compound & space group & functional & remark & E_f [eV atom⁻¹] \\
\hline
Au2AsPO8 & C2, No. 5 & PBEsol & - & -1.07 \\
Al3P2As & Pmm2 & PBEsol & - & -0.53 \\
ZrTaO4F & P2221, No. 17 & LDA & doubtful: it includes the strain energy of another functional's geometry & -3.51 \\
PbTi2O5 & C2, No. 5 & r2SCAN & - & -2.84 \\
SrTiBr6 & R-3m & PET-MAD-S 1.6 (machine-learned potential) & - & -1.81 \\
Ag4Si & Cmmm & optPBE-vdW & - & 0.17 \\
In2GaAlSbP3 & Pm & PET-OMAD-S (machine-learned potential) & - & -0.26 \\
SrZn2F6 & P-31m, No. 162 & PET-MAD-S 1.6 (machine-learned potential) & - & -3.16 \\
In2GeSTe2 & P3m1, No. 156 & r²SCAN+rVV10 & doubtful: it includes the strain energy of another functional's geometry & -0.29 \\
TaNiGe & P63mc, No. 186 & r²SCAN+rVV10 & - & -0.37 \\
Rh3In2S2 & R-3m & PET-OMAD-S (machine-learned potential) & - & -0.56 \\
Y3GaAl2N6 & P3m1, No. 156 & HSE06 & - & -1.15 \\
Ca2Na2SeTeF2 & P4mm & vdW-DF & - & -2.39 \\
NaLiPbGeS4 & I-4 & mBEEF & - & -0.88 \\
Na2RaSnSe4 & I-42m, No. 121 & PBEsol & - & -1.09 \\
ordered Sn0.5Ge0.5S0.25Te0.25Se0.5 & Pm, No. 6 & r²SCAN+rVV10 & - & -0.31 \\
tribarium diarsenide (Ba3As2) & P-3m1, No. 164 & PBEsol & - & -1.08 \\
Sc4PdAg3 & P4/mmm, No. 123 & MS2 & doubtful: it includes the strain energy of another functional's geometry & -0.45 \\
TiAl2 & P2/m, No. 10 & PET-MAD-S 1.6 (machine-learned potential) & - & -0.36 \\
ordered Mg0.75Cd0.125Zn0.125O & P4/mmm, No. 123 & r2SCAN & - & -2.51 \\
ordered CaMg0.5Cd1.5Sb2 & Cm, No. 8 & PET-OMAD-S (machine-learned potential) & - & -0.53 \\
CuHg2GaTe3S & Cm, No. 8 & PET-OMat-S (machine-learned potential) & - & -0.23 \\
vacancy-ordered double perovskite cesium hexaiodotellurate(IV) & - & LDA & doubtful: it includes the strain energy of another functional's geometry & -1.15 \\
CdInPTe & R3m & r2SCAN & - & -0.39 \\
LiNi2Si & Fm-3m, No. 225 & PET-OMat-S (machine-learned potential) & - & -0.51 \\
MgBiS2Br & C2/m, No. 12 & r2SCAN & - & -1.14 \\
ordered Ga0.75Al0.25Sb0.5As0.5 & Amm2, No. 38 & mBEEF & - & -0.31 \\
Sr2Al3Ge & Pmm2, No. 25 & MS-B86bl & - & -0.36 \\
Hf2Zr3VN6 & P-62m, No. 189 & SCAN & - & -1.79 \\
half-Heusler ZrIrAs & F-43m, No. 216 & PET-OMAD-S (machine-learned potential) & - & -0.88 \\
ordered Rb0.5Na0.5MgP & P4mm, No. 99 & optB88-vdW & - & -0.71 \\
Ba2LaNbO6 & R-3 & LDA & doubtful: it includes the strain energy of another functional's geometry & -3.35 \\